formula	space group	system	functional	calculated band gap [eV]
Na₃Cl₂I	P3̄m1	+1.6% biaxial strain in the (0001) plane	GW (G0W0 from LDA)	5.1
TaReS₂Te₂	P6̄m2	-	r2SCAN+D3(BJ)-ATM+SOC	0.0